According to HISS, nitrogen vacancy near the HfO2/GaN(0001) interface (1.5 Å into the GaN from interface 1, the Ga face, (0001), of GaN against HfO2, at a site bonded to 4 Ga) (remark: one site in one model; a metastable level in HSE06; the defect moves or rebonds away from this site; includes a wider rearrangement of the stack; the same calculation in HSE06 missed its lab check) has a transition level above valence band of GaN (+2/+1) of 1.84 eV.
At the TASK level, F substituting for N near the interface of Al2O3 on GaN(0001) (0.4 Å into the GaN from interface 1, the Ga face, (0001), of GaN against Al2O3) (remark: one site in one model; one charge is only metastable; includes a wider rearrangement of the stack; the same calculation in HSE06 missed its lab check) shows a transition level above valence band of GaN (0/-1) of 3.27 eV.
At the HSE06 hybrid DFT level, a Ga vacancy near the interface of pseudomorphic Al0.5Ga0.5N on GaN(0001) (1.0 Å into the Al0.5Ga0.5N from interface 2, the N face, (000-1), of GaN against Al0.5Ga0.5N, at a site bonded to 4 N) (remark: one site in one model; a metastable level; a broken-symmetry spin state; this method missed its lab check) shows a transition level above valence band of GaN (+1/0) of 0.61 eV, a transition level below conduction band of GaN (+1/0) of 2.60 eV, a transition level above valence band of Al0.5Ga0.5N (+1/0) of 0.98 eV and a transition level below conduction band of Al0.5Ga0.5N (+1/0) of 3.17 eV.
At the HSE06 hybrid DFT level, interstitial H near the interface of Si3N4 on the polar faces of GaN (2.7 Å into the amorphous Si3N4 from interface 1, the Ga face, (0001), of GaN against Si3N4, bonded to 1 N at charge +2, bonded to 1 Si at charge -1) (remark: one site in one model; the defect moves or rebonds away from this site; its depth differs with its charge; this method missed its lab check) shows a transition level above valence band of GaN (+1/-1) of 2.93 eV, a transition level below conduction band of GaN (+1/-1) of 0.28 eV, a transition level above valence band of amorphous Si3N4 (+1/-1) of 2.48 eV and a transition level below conduction band of amorphous Si3N4 (+1/-1) of 1.96 eV.
At the TASK level, a vacancy on the Ga site near the interface of SiO2 and GaN (1-100) (6.3 Å into the GaN from interface 1, at a site bonded to 4 N) (remark: one site in one model; one charge is only metastable; the defect moves or rebonds away from this site; the same calculation in HSE06 missed its lab check) shows a transition level above valence band of GaN (+4/+3) of -0.86 eV.
At the TASK level, a near-interface V_Al in a pseudomorphic Al0.25Ga0.75N/GaN(0001) heterostructure (1.0 Å into the Al0.25Ga0.75N from interface 2, the N face, (000-1), of GaN against Al0.25Ga0.75N, at a site bonded to 4 N) (remark: one site in one model; one charge is only metastable; the defect moves or rebonds away from this site; the same calculation in HSE06 missed its lab check) shows a transition level above valence band of GaN (+4/+3) of -0.73 eV.
At the HSE06 hybrid DFT level, a near-interface O interstitial at Al2SiO5 on GaN(0001) (0.0 Å into the amorphous Al2SiO5 from interface 2, the N face, (000-1), of GaN against Al2SiO5, bonded to 1 Al + 3 Ga at charge +2, bonded to 1 Ga + 2 Si at charge -2) (remark: one site in one model; this method missed its lab check) shows a transition level above valence band of GaN (0/-2) of 2.61 eV, a transition level below conduction band of GaN (0/-2) of 0.60 eV, a transition level above valence band of amorphous Al2SiO5 (0/-2) of 3.56 eV and a transition level below conduction band of amorphous Al2SiO5 (0/-2) of 2.15 eV.